First-principles data

| Crystal | Symmetry | Case | Method | Remark | Result |
|---|---|---|---|---|---|
| Ga2N3P3Sb4 | P3m1 | constrained to the Ga2Al4N3P3 lattice | HSE06 hybrid DFT | - | density of states within about 0.4 eV of the Fermi level 0.233 states/eV per atom |
| rhodium palladium nickel germanide (RhPdNi2Ge2) | P4mm | uniaxially strained by +0.75% along [100] | OFR2 | - | density of states within about 0.2 eV of the Fermi level 0.404 states/eV per atom |
| tantalum niobium carbide (Ta5NbC3) | P31m | - | HSE06 hybrid DFT | - | formation energy -0.77 eV per atom |
| zirconium titanium nickel silicide (ZrTiNi2Si2) | P-4m2 | - | DFT (PBEsol) | doubtful | mean electronic relative permittivity 21.49; long-wavelength refractive index (mean over directions) 4.636 |
| AlBN2 | Pca21 | - | TPSS | - | electron effective mass 0.68 electron masses |
| Y-Au-Pb compound YAuPb | P63/mmc | - | HSE12s+SOC | - | density of states within about 0.2 eV of the Fermi level 0.375 states/eV per atom |
| Cu-Mo compound Cu3Mo13 | Amm2 | shear strain of +2.25% between the [100] and [001] directions | PET-OMAD-S (machine-learned potential) | - | energy relative to the unstrained cell 1.987 meV/atom; shear stress 1.911 GPa |
| C2Ge3Pb | P3m1 | under biaxial strain of -1.5% in the (11-20) plane | DFT (PBEsol) | - | volume 17.3 Å³ per atom |
| gallium scandium nitride (Ga2Sc3N5) | C2/m | under biaxial strain of +2% in the (010) plane | HSE06 hybrid DFT | - | computed smallest direct gap 2.763 eV |
| ZrTiCo2 | P42/mmc | - | BEEF-vdW | doubtful: it includes the strain energy of another functional's geometry | energy relative to the Fm-3m order -1.040 meV/atom |
| AlAsInP | Pmm2 | - | DFT-LDA | - | volume 23.7 Å³ per atom |
| rubidium mercury gallium telluride (RbHg2GaTe4) | I222 | - | MGGAC | - | electron effective mass 0.26 electron masses |